Simulation summary

Compound  Symmetry  System  lab value  Functional  Remark  Result
tetragonal Al₄CuPt(100) slab  #97  12.1 Å thick layer  -  DFT-LDA  -  E_vac − E_F 4.48 eV
hexagonal ZnMgSe₂(10-10) slab  #186  10.8 Å thick layer  -  PBE+D3(BJ)  -  CBM depth below vacuum 3.90 eV
cubic Cr(001) slab  #229  7.0 Å thick layer  -  rev-vdW-DF2  doubtful  density of states within about 0.2 eV of the Fermi energy 1.742 states/eV per atom
wurtzite CdS(10-10) slab  #186  14.3 Å thick layer  CdS (P63mc): electron affinity 4.5 eV (approximate value)  DFT (PBEsol)  -  CBM depth below vacuum 4.60 eV
trigonal GaInSc₂O₆  #164  Cuᵢ× defect, 30 atoms/cell  -  DFT (PBEsol)  -  theoretical max. energy gap near E_F 0.809 eV; theoretical highest occupied to lowest unoccupied eigenvalue gap 0.000 eV
rhombohedral GaIn₃Cd₂O₈  #166  Ga_{In}× defect, 28 atoms/cell  -  PBE0@PBE  -  theoretical max. energy gap near E_F 3.170 eV; theoretical highest occupied to lowest unoccupied eigenvalue gap 3.170 eV
orthorhombic BiZn(010) slab  #61  7.9 Å thick layer  -  PET-OMAD-S (machine-learned potential)  -  surface energy per unit area 0.10 J/m²
monoclinic Sn₂S₃Se  #8  2D form, 2-layer  -  MS2  doubtful  VBM depth below vacuum 6.35 eV
rhombohedral In₇P₂As₅  #160  Ge_{As} defect (site 2 of 5), 6.67% Ge-doped  -  r2SCAN meta-GGA  -  theoretical highest occupied to lowest unoccupied eigenvalue gap 0.000 eV
Ta3As2P  Imm2  -  -  MACE-MPA-0 (machine-learned potential)  -  E_f -0.62 eV atom⁻¹
rhombohedral ZrMgN₂(11-20) slab  #166  6.4 Å thick layer  -  HSE06 hybrid DFT  -  theoretical electronic band gap 2.63 eV
LuLaTe6  Amm2  sheet, 1 layer  -  PBE+D3(BJ)  doubtful  energy of cleavage 0.45 J/m²
zinc-blende CuCl  F-43m  -  band gap 3.3 eV (approximate)  DFT (PBE)  -  theoretical smallest valence-to-conduction band gap at the same k-point 0.656 eV
tetragonal HfO₂(100) slab  -  5.3 Å thick layer  HfO2 (phase not stated): electron affinity 2.5 eV  DFT (PBEsol)  -  CBM depth below vacuum 2.10 eV
tetragonal HgNa₂O₂  #139  -  -  DFT (PBE)  -  theoretical smallest valence-to-conduction band gap at the same k-point 1.823 eV
monoclinic NbTaHf₂C₄  #10  V_{Ta}× defect, 32 atoms/cell  -  DFT (PBE)  -  density of states within about 0.4 eV of the Fermi energy 0.245 states/eV per atom